compound, space group, system, theory, volume [Å³/atom]
Ge5Si3C2, R3m, +1.5% biaxial strain in the (0001) plane, MACE-MPA-0 (machine-learned potential), 18.1
GeBiSbTe4, I-4m2, -, GGA-PBEsol, 31.5